DFT results

formula, space group, system, method, "r_min(K–C), charge state q = +1 [Å]", displacement of K from the lattice site in charge state +1 [Å], "r_min(K–C), charge state q = 0 [Å]", displacement of K from the lattice site in charge state 0 [Å], "r_min(K–C), charge state q = -1 [Å]", displacement of K from the lattice site in charge state -1 [Å]
4H-silicon carbide, P63mc, "potassium substituting for silicon (K_Si), on the 2a site with 4 C neighbours at a mean 1.88 Å", DD-RSH-CAM, 2.34, 0.01, 2.33, 0.03, 2.31, 0.18